We ran r²SCAN + a wind-force scattering model on the impurity-diffusion jump of one indium atom into a neighboring ruthenium vacancy in Ru (P63/mmc, hexagonal) (jump vector (0.33, 0.67, 0.5) in fractional coordinates, jump length 2.64 Å) (remark: this method missed its lab check; its sign is often wrong in transition metals) and found that its wind effective charge–resistivity product K for current along the hop direction (negative if the atom is pushed with the electrons) is 70 uOhm cm, its product of resistivity and wind effective charge number, K, current along the c axis (negative if the atom is pushed with the electrons) is 80 uOhm cm and its electron-wind coefficient K, wind effective charge times resistivity, for current perpendicular to c (negative for a force along the electron flow) is 52 uOhm cm.